Computed values

| crystal | case | functional | remark | initial-state O 1s binding-energy shift (relative to its element's mean in the defect-free film) [eV] | initial-state O 1s binding-energy shift (relative to the same atom without the defect) [eV] |
|---|---|---|---|---|---|
| a-InGaZnO4 model prepared by cooling at 270 K/ps | O atom (bonded to 2 In and 2 Zn; 3.23 Å from the defect) at an O vacancy holding two H (charge +2; as one H on metal and a hydroxyl; the missing O was bonded to 2 Ga and 1 Zn; nearest metals Ga at 1.8 Å, Zn at 1.9 Å, Ga at 2.4 Å, In at 2.8 Å and Zn at 3.6 Å) | DFT-r2SCAN | not checked against measurements; a learned potential made the glass; includes a lasting rearrangement of the glass; without the cell's charged background, about 0.2 eV higher per unit of positive charge; with the core hole its sign may differ | -0.16 | 0.16 |